DFT results

When Hf2Pt2TlSb (I-42d) is calculated with r2SCAN meta-GGA (remark: without LO-TO splitting), the highest zone-center phonon is 190 cm⁻¹.